With GGA-PBEsol, we obtain for monoclinic LaMoCuAl₅ (C2) a V/N of 18 A^3/atom.